{"formula": "trigonal AlB₂P₃", "sg": "P3m1", "case": "at a pressure of 12 GPa", "xc": "SOGGA", "lowest zone-center optical phonon frequency (negative if imaginary) [cm^-1]": 76.75}